Computed values

compound & case & method & principal ¹⁴N hyperfine value (smallest in size) [MHz] & principal ¹⁴N hyperfine value (middle in size) [MHz] & principal ¹⁴N hyperfine value (largest in size) [MHz] & core-polarization part of the isotropic ¹⁴N hyperfine coupling [MHz] \\
\hline
wurtzite AlN & Li replacing Al (Li(Al)), charge 0, spin 1, about Cs symmetry, nucleus: N with 3 Al at 1.83 to 1.86 Å and 1 Li at 1.90 Å, 3.32 Å from the atom with the most spin, mean of 2 alike & HSE06 & 0.43 & 1.16 & 6.59 & -2.17 \\